Calculated properties

| compound | system | functional | remark | calculated density [g/cc] | effective phonon frequency of the polar modes [cm-1] |
|---|---|---|---|---|---|
| Ti-alloyed polar Pca2₁ ZrO₂ with Ti on 12.5% of cation sites | (001) film at +2% biaxial strain, one quasi-random Zr28Ti4O64 cell | r2SCAN+rVV10 | the polar phase is strongly distorted | 5.679 | 243 |